We ran HSE06+D3 on rhombohedral MgAl2Se4 [#166] and found that its formation energy is -1.10 eV/atom. Measurements on AgNO3 (Pbca) find a formation enthalpy of -0.2552 eV/atom (298 K). We ran r²SCAN+rVV10 on AgNO3 [R-3c] and found that its formation energy is -0.33 eV/atom. When tetragonal Cs3MgH4F [#140] is calculated with r²SCAN, the formation energy is -0.89 eV/atom. When Ba2Sr3Ge3 [I4cm] is calculated with r²SCAN, the formation energy is -0.65 eV/atom. We ran r²SCAN on cubic RaCaRh2H6 [#225] and found that its formation energy is -0.46 eV/atom. As measured, Nb2O5 (phase not stated) has a formation enthalpy of -463.2 kcal/mol (298 K). We ran r²SCAN on orthorhombic niobia [#35] (non-spin-polarized) and found that its formation energy is -2.87 eV/atom. We ran r²SCAN+rVV10 on trigonal LuAgTe2 [#156] and found that its formation energy is -0.97 eV/atom. We ran r²SCAN+rVV10 on tetragonal Ca2HgN2 [#139] and found that its formation energy is -0.73 eV/atom. We ran r²SCAN on CaYNiH5 [Ama2] and found that its formation energy is -0.63 eV/atom. When MgGeO3 (phase not stated) is measured, the formation enthalpy is -1208.3 kJ/mol (298 K). When rhombohedral magnesium metagermanate [#161] is calculated with r²SCAN+rVV10, the formation energy is -2.34 eV/atom. When hexagonal Ra2SrCl6 [#174] is calculated with r²SCAN+rVV10, the formation energy is -2.94 eV/atom. We ran r²SCAN on monoclinic YZrF7 [#11] and found that its formation energy is -4.22 eV/atom. We ran HSE06+D3 on orthorhombic NaCaSb [#62] and found that its formation energy is -0.96 eV/atom. We ran rev-vdW-DF2 on orthorhombic SnOF2 [#74] and found that its formation energy is -2.14 eV/atom. When cubic CsGaH4 [#216] is calculated with r²SCAN, the formation energy is -0.26 eV/atom. When orthorhombic Cs2SnSb2 [#72] is calculated with r²SCAN, the formation energy is -0.53 eV/atom. When tetragonal Li2MgPb3 [#123] is calculated with r²SCAN, the formation energy is -0.24 eV/atom. When tetragonal Na2HgO2 [#139] is calculated with r²SCAN, the formation energy is -1.22 eV/atom. We ran r²SCAN on trigonal NaBiSb2Te2 [#156] and found that its formation energy is -0.37 eV/atom. When LuRh6SiAs3 [P-6m2] is calculated with r²SCAN, the formation energy is -0.84 eV/atom. We ran r²SCAN+rVV10 on NaZnMoO4(OH) [P212121] and found that its formation energy is -1.92 eV/atom. When tetragonal AgLaTe2 [#113] is calculated with r²SCAN, the formation energy is -1.18 eV/atom. We ran r²SCAN on tetragonal Ca3Be4Si4 [#139] and found that its formation energy is -0.30 eV/atom. We ran GGA-PBE on cubic RuIrBe2 [#225] and found that its formation energy is -0.36 eV/atom. Experiment gives Al2O3 (phase not stated) a formation enthalpy of -1669.8 kJ/mol (298 K). We ran r²SCAN on θ-aluminium oxide and found that its formation energy is -3.29 eV/atom. Experiment gives NaAlSiO4 (P63) a formation enthalpy of -2092.8 kJ/mol (nepheline, 298 K). When nepheline (NaAlSiO4) [P63] is calculated with r²SCAN+rVV10, the formation energy is -2.97 eV/atom. When Ag2SnBr6 [Cm] is calculated with r²SCAN+rVV10, the formation energy is -0.56 eV/atom. We ran r²SCAN on cubic La3Sb5O12 [#217] and found that its formation energy is -2.37 eV/atom. When tetragonal CaInTe2 [#141] is calculated with r²SCAN+rVV10, the formation energy is -1.10 eV/atom. We ran r²SCAN on Sc3ZnO [Pm-3m] and found that its formation energy is -1.52 eV/atom. We ran r²SCAN+rVV10 on orthorhombic TlB2N2 [#26] and found that its formation energy is -1.01 eV/atom. In experiments on Pb(OH)Cl (laurionite, Pnma), the formation enthalpy is -110.1 kcal/mol. When monoclinic lead chloride hydroxide [#12] is calculated with rev-vdW-DF2, the formation energy is -1.24 eV/atom.